Li2Zn3Si (P63/mmc, no. 194); PBE; cell volume per atom 15.6 A^3/atom
lithium monoarsenide (P212121, no. 19); r2SCAN; energy relative to competing phases 8 meV per atom